{"compound": "InGa2PSb2(010)", "space_group": "Cm", "system": "film thickness 6.4 Å", "method": "LDA", "E_vac − E_CBM [eV]": 4.67}
{"compound": "GaSnBi", "space_group": "I4mm", "method": "PET-OMat-S (machine-learned potential)", "VRH shear modulus G [GPa]": 3.84, "Young's modulus (Voigt–Reuss–Hill average) [GPa]": 11.22, "elastic stiffness coefficient c11 [GPa]": 60.47, "elastic stiffness coefficient c12 [GPa]": 48.12, "elastic stiffness coefficient c13 [GPa]": 40.00, "elastic stiffness coefficient c33 [GPa]": 47.53}
{"compound": "BeHgZn2Te4", "space_group": "I-4", "system": "point defect Cd_Zn (site 2 of 2), on 1 of 10 sublattice sites", "method": "HSE06", "computed largest energy gap near the Fermi level [eV]": 1.949, "computed energy gap between occupied and unoccupied states [eV]": 1.949}
{"compound": "Cd3ZnS2Te2", "space_group": "P3m1", "method": "PBEsol", "enthalpy of formation [eV/atom]": -0.49}
{"compound": "ZrNi2Sn(10-10)", "space_group": "P63/mmc", "system": "film thickness 11.0 Å", "method": "HSE06", "workfunction [eV]": 3.56}
{"compound": "Cd2Si2As3P", "space_group": "C2", "method": "LDA", "m_h* (harmonic average over directions) [m0]": 0.127}
{"compound": "Y8SiBi3Te4", "space_group": "R-3m", "system": "neutral point defect Va_Te (site 1 of 2), 32-atom host supercell, chemical potentials taken from the elemental phases", "method": "LDA", "remark": "doubtful: it includes the strain energy of another functional's geometry", "formation enthalpy [eV]": 4.20}
{"compound": "beta-Si3N4", "system": "point defect Nb_Si, with 8.33% niobium", "method": "r2SCAN", "remark": "doubtful: differences from other cells or methods may come from unequal k-meshes, smearings or other settings", "highest spin magnetic moment among all atomic sites [μ_B]": 0.458}